First-principles data

Within LDA, MgLa2ZrO6 in R-3, #148 is found to have a formation energy of -3.57 eV per atom.
Within PBEsol, Cd3In3P3Se2S in Cm, #8 is found to have a volume of 26.1 Å³ per atom.
Within r2SCAN, Mn3FeNi2Al6 in Cmmm (remark: doubtful) is found to have a transverse speed of sound in a polycrystal of 3.990 km/s and an elastic Debye temperature of 563.8 K.
Within PBEsol, Eu3Mg2Cu2P4 in P-3m1, #164 is found to have a volume of 19.7 Å³ per atom.
Within r2SCAN, Zn3SSe2 in Immm, #71 is found to have a density of states within about 0.2 eV of the Fermi level of 0.166 states/eV per atom.
NiAgCu3 in Imm2 was studied in HSE06 (remark: without LO-TO splitting), where its highest zone-center phonon frequency equals 243 cm⁻¹.
Within HSEsol, BaMgAl in I4/mmm, #139 (remark: without LO-TO splitting) is found to have a highest zone-center phonon frequency of 295 cm⁻¹.
Within r2SCAN, VWAl in I4mm, #107 is found to have a density of states within about 0.2 eV of the Fermi level of 0.505 states/eV per atom, a mean Fermi velocity of 3.398 10⁵ m/s, a Drude plasma energy (mean over directions) of 3.495 eV, a Drude plasma energy (in the basal plane) of 3.301 eV, a Drude plasma energy (along c) of 3.855 eV and a resistivity times mean free path, ρλ (mean over directions) of 16.82 10⁻¹⁶ Ω m².
P2O in Pnma, #62 was studied in r²SCAN+D3(BJ), where its computed band gap equals 0.00 eV.
SnGe3Pb6 in I-4m2, #119 was studied in PBEsol, where its lowest optical phonon at the zone centre (negative if imaginary) equals 11.13 cm⁻¹.
Within rMS-RPBEl, MnReRh4Al6 in I4/mmm, #139 is found to have a density of states within about 0.4 eV of the Fermi level of 0.337 states/eV per atom, a spin polarisation near the Fermi level of -22.74 % and a largest spin moment on one atom of 3.027 μB.
CuScTe2 in I-42d was studied in HSE06, where its computed smallest direct gap equals 2.064 eV.
Within PBEsol, TaNb2Ru in F-43m, #216 is found to have an elastic constant C44 of 79.97 GPa, a Drude plasma energy (mean over directions) of 5.863 eV, a resistivity times mean free path, ρλ (mean over directions) of 9.498 10⁻¹⁶ Ω m², a Poisson's ratio (Hill average) of 0.316, a longitudinal speed of sound in a polycrystal of 5.491 km/s and a transverse speed of sound in a polycrystal of 2.850 km/s.
KAuF6 in R-3, #148 was studied in r²SCAN+D3(BJ)-ATM, where its static dielectric constant equals 4.9.
LiZn2AlSe4 in I-4, #82 was studied in optB88-vdW, where its bulk modulus equals 49 GPa.
Within MACE-MPA-0 (machine-learned potential), HfPtZn4 in P6/mmm (remark: without LO-TO splitting) is found to have a highest zone-center phonon frequency of 218 cm⁻¹.